Calculated properties

[HISS] LiNi₄Sb₂ (R3̄m) (remark: doubtful: it relaxed to a cell whose proportions differ from the given one's by over 8%): density of electronic states g(E) within roughly 0.2 eV on either side of the Fermi level = 0.374 states/eV per atom
[MS0] Zr4N5 (I4/m), -0.8% biaxial strain in the (001) plane: density of electronic states g(E) within roughly 0.2 eV on either side of the Fermi level = 0.184 states/eV per atom